Simulation summary

We ran transition-state theory on ωB97M-V//r2SCAN+rVV10 on the reaction O-H* + Ru(EtCp)2 → O-Ru(EtCp)* + EtCpH (Ru(EtCp)2 = bis(ethylcyclopentadienyl)ruthenium) at a full inhibitor layer of HCOOH (bound by HCOOH + OH* → CHO2* + H2O; 1.4 per nm²), less one molecule per cell, on methylated a-SiO2 representing SiOCH, with surface densities of 2.8 nm⁻² for Si-CH3 and 1.4 nm⁻² for OH (supercell area 1.45 nm², p_gas = 10 Pa) (remark: not checked against measurements; one patch of a glass that a learned potential made; the slab may have a lower form; with estimated vibrations) and found that its Arrhenius activation energy referenced to the adsorbed state at 250 °C is 2.69 eV, its log10(k/s⁻¹) from the adsorbed state at 250 °C is -12.8, its log10 of the reverse rate constant in s⁻¹ at 250 °C is 7.0, its Arrhenius activation energy for desorption of the gaseous product at 250 °C is 1.17 eV, its common logarithm of k_des in s⁻¹ for the volatile product at 250 °C is 8.0 and its log10 of the reaction probability per impingement at T = 250 °C is -25.0.
When the reaction HfCl4 → HfCl3* + Cl* at a full inhibitor layer of N,N-dimethylaniline (bound by PhNMe2 → C8H10N* + ½ H2; 1.9 per nm²) on bare (0001) face of ruthenium (supercell area 1.57 nm², p_gas = 10 Pa) is calculated with transition-state theory on r2SCAN+rVV10 (remark: not checked against measurements; from a constrained structure, not a true saddle; the inhibitors move aside, over an unknown barrier; the top may be a constrained point on the way into the layer; with estimated vibrations), the Arrhenius activation energy referenced to the adsorbed state at 250 °C is 1.62 eV, the lg(A/s⁻¹) for the forward reaction of the adsorbed reactant, T = 250 °C is 13.0, the log10(k/s⁻¹) from the adsorbed state at 250 °C is -2.6, the log10 of the reverse rate constant in s⁻¹ at 250 °C is 3.7 and the lg(r_f / s⁻¹) per site, reverse reaction excluded, T = 250 °C is -9.4.
When the reaction N-H* + HfCl4 → N-HfCl3* + HCl at a full inhibitor layer of trichloro(propyl)silane (bound by Si(nPr)Cl3 + H* → SiC3H7Cl2* + HCl; 2.6 per nm²) on amorphous Si3N4 with surface densities of 4.3 NH2 and 4.3 NH per nm² (supercell area 1.16 nm², p_gas = 10 Pa) is calculated with transition-state theory on HSE06-D3(BJ)//r2SCAN+rVV10 (remark: not checked against measurements; an unconfirmed saddle; its edge-sharing tetrahedra may be unusually reactive; one patch of a glass that a learned potential made; the slab has a lower form; with estimated vibrations), the Arrhenius activation energy referenced to the adsorbed state at 250 °C is 1.95 eV, the log10(k/s⁻¹) from the adsorbed state at 250 °C is -5.7, the log10 of the reverse rate constant in s⁻¹ at 250 °C is 3.4 and the log10 of the reaction probability per impingement at T = 250 °C is -17.2.